Calculated properties

Crystal  Space group  System  Theory  Remark  Result
Ba2Ge  Fm-3m, no. 225  -  G0W0 with spin-orbit coupling  -  theoretical band gap 0.3 eV
Bi6CaS4  P-3m1, no. 164  -  r2SCAN  -  bulk modulus 27 GPa
HfTeSe  P3m1, no. 156  -  r2SCAN  -  density 7.21 g/cm³; energy above competing phases 9 meV/atom
Mg2SeS  P-4m2  temperature: 300  r²SCAN+rVV10  -  lattice thermal conductivity along c at 300 K by the Boltzmann equation in r2SCAN 16.96 W/(m K); rise in the lattice thermal conductivity in r2SCAN with dispersion forces at 300 K with one isotope of each element 7.1 %
CdMg3Te4  P-4m2, no. 115  -  r²SCAN+rVV10  -  hydrostatic piezoelectric coefficient 0.0 pC/N; largest piezoelectric shear coefficient 7.6 pC/N; largest coupling of a shear thickness vibration 1.4 %
Ac2O2Te  I4/mmm  -  DD-r²SCANH with spin-orbit coupling  -  theoretical band gap 3.2 eV
ZrBa2Te2Se2  Pbam, no. 55  temperature: 300  r²SCAN+rVV10  -  lattice thermal conductivity in its best direction at 300 K by the Boltzmann equation in r2SCAN 2.73 W/(m K); mean lattice thermal conductivity with one isotope of each element at 300 K by the Boltzmann equation in r2SCAN 2.03 W/(m K); share of the heat-carrying phonons' scattering that is by four-phonon collisions at 300 K by the Boltzmann equation in r2SCAN 7.2 %; free path beyond which half of the heat is carried at 300 K by the Boltzmann equation in r2SCAN 22.4 nm; lattice thermal conductivity along a at 300 K by the Boltzmann equation in r2SCAN 1.64 W/(m K); lattice thermal conductivity along b at 300 K by the Boltzmann equation in r2SCAN 1.66 W/(m K)
CdAl2GeP4  I-42m  temperature: 300  r2SCAN  -  lattice thermal conductivity in its best direction at 300 K by the Boltzmann equation in r2SCAN 21.64 W/(m K); mean lattice thermal conductivity with one isotope of each element at 300 K by the Boltzmann equation in r2SCAN 21.51 W/(m K); share of the heat-carrying phonons' scattering that is by four-phonon collisions at 300 K by the Boltzmann equation in r2SCAN 7.1 %; free path beyond which half of the heat is carried at 300 K by the Boltzmann equation in r2SCAN 335.4 nm; lattice thermal conductivity along a at 300 K by the Boltzmann equation in r2SCAN 21.64 W/(m K); lattice thermal conductivity along b at 300 K by the Boltzmann equation in r2SCAN 21.64 W/(m K)
MoTe2  R-3m, no. 166  temperature: 600, bands: hse06, carriers: electrons, doping: 19  AMSET without the carriers' screening of phonons (r²SCAN's bands fitted to HSE06's, with spin-orbit coupling)  -  mobility of electrons at 600 K by AMSET 141 cm²/(V s); mobility of electrons at 600 K by AMSET along the second-best axis 147 cm²/(V s); share of polar phonons in the pure crystal's scattering of electrons at 600 K 78 %; rate at which polar phonons scatter electrons in the pure crystal at 600 K 14.1 per ps; mobility with 10¹⁹ electrons per cm³ at 600 K by AMSET 76 cm²/(V s); conductivity with 10¹⁹ electrons per cm³ at 600 K by AMSET 123 S/cm
CoNa2F4  Pbam, no. 55  -  HSE06  -  theoretical least direct gap 5.06 eV
InPt11Ba4 (10-11) surface  R3m, no. 160  -  r2SCAN  -  surface energy 1.1 J/m²
Si6AsH3  Cmc21, no. 36  -  HSEsol  -  formation energy 0.1 eV per atom
MgVO2  R-3m  temperature: 300  r²SCAN+U  -  share of the heat-carrying phonons' scattering that is by four-phonon collisions at 300 K by the Boltzmann equation in r2SCAN+U 8.0 %; free path beyond which half of the heat is carried at 300 K by the Boltzmann equation in r2SCAN+U 37.9 nm
TaNbN2  P-6m2  -  r2SCAN  -  shear modulus 244 GPa; Young's modulus 592 GPa
orthorhombic TiLaO3  Pnma, no. 62  u: 7.0, double counting: following, bands: r2scan, kelvin: 600, wavelength: 633  r²SCAN+DMFT at 600 K with U = 7 eV and no U on the anions, paramagnetic, from the conductivity under 0.5 eV  as a metal, which may be false  plasma energy of the conductivity under 0.5 eV by DMFT 1.73 eV
Sn3SrO4 (30-31) surface  P-62c, no. 190  -  r2SCAN  may be polar  surface energy 0.6 J/m²